B2GP-PLYP-D3(BJ)//ωB97X-D3(BJ) gives the gas-phase ion-pair formation e⁻ + Al(nBu)Cl2 → AlCl2⁻ + nBu⁺ (rearranged) + e⁻ (remark: not checked against measurements) a reaction threshold energy from thermochemistry at 0 K of 8.16 eV.

B2GP-PLYP-D3(BJ)//ωB97X-D3(BJ) gives the gas-phase dissociative electron attachment e⁻ + GaMe2(NEt2) → GaMe(NEt2) + CH3⁻ (remark: not checked against measurements) a reaction threshold energy from thermochemistry at 0 K of 3.28 eV.

ωB97M-V//ωB97X-D3(BJ) predicts that the Br-loss channel forming GeFBr⁻ in DEA to gaseous GeFBr2 (remark: not checked against measurements) has a reaction threshold energy from thermochemistry at 0 K of -0.02 eV.

ωB97M-V//ωB97X-D3(BJ) gives the gas-phase dissociative ionization e⁻ + SnH3(SMe) → SnH3⁺ + SMe + 2 e⁻ (remark: not checked against measurements) a reaction threshold energy from thermochemistry at 0 K of 10.45 eV.

PBE0-D3(BJ)//ωB97X-D3(BJ) gives the reaction ZrCl(OH)3(g) + e⁻ → ZrCl(OH)2⁺(g) + OH(g) + 2e⁻ (remark: not checked against measurements) a reaction threshold energy from thermochemistry at 0 K of 12.09 eV.

ωB97M-V//ωB97X-D3(BJ) predicts that the gas-phase ion-pair dissociation e⁻ + SiHFBr → SiHF⁺ + Br⁻ + e⁻ (remark: not checked against measurements) has a reaction threshold energy from thermochemistry at 0 K of 8.70 eV.

PBE0-D3(BJ)//ωB97X-D3(BJ) gives the gas-phase dissociative electron attachment e⁻ + MnMe(CO)3 → Mn(CO)3⁻ + CH3 (remark: not checked against measurements; the double hybrid and the other functionals disagree; a ground state's spin is unsure) a reaction threshold energy from thermochemistry at 0 K of 0.50 eV.

r²SCAN-D4//ωB97X-D3(BJ) predicts that the gas-phase dissociative electron attachment e⁻ + MoPhCl5 → MoCl5⁻ + Ph (remark: not checked against measurements) has a reaction threshold energy from thermochemistry at 0 K of -3.07 eV.